Computed values

Nb₂SeS (space group #42) | DFT-PBEsol | electronic DOS in a window of about ±0.4 eV centered on the Fermi energy 0.650 states/eV per atom | total energy with respect to the Pmm2 configuration with 25% unlike-atom pairs 10.32 meV atom⁻¹